Calculated properties

- Al3Hf (I4/mmm), randomly placed Hf vacancies, D022 structure, 6.2 per 100 lattice sites, or 25% of the Hf sites: DFT-PBEsol typical Hf–Hf nearest-neighbor distance 3.85 Å, typical nearest-neighbor distance from Hf to Al 2.76 Å, typical Al–Al nearest-neighbor distance 2.73 Å
- structurally amorphous HfSi₂, structure obtained by quenching the liquid: DFT-PBEsol (remark: a learned potential made the glass) typical Hf–Hf nearest-neighbor distance 3.16 Å, typical distance from Hf to its nearest Si neighbor 2.65 Å, typical Si–Si nearest-neighbor distance 2.42 Å